{"formula": "Ga segregated at the Σ9 (221)[1-10] symmetric tilt grain boundary in fcc Al", "case": "replacing Al at the most open boundary site, coverage of one solute atom per 0.96 nm²", "xc": "r²SCAN", "remark": "this method missed its lab check", "impurity segregation energy with respect to the substitutional position in bulk Al (negative = attractive) [eV]": -0.21}